DFT results

[r2SCAN meta-GGA] ordered Cs0.5K2.5P (P3m1, trigonal), on the lattice of RbK5P2: GH = 6.74 GPa, E_Hill = 17.88 GPa, elastic constant C11 = 27.54 GPa, elastic constant C12 = 15.20 GPa, elastic constant C13 = 7.62 GPa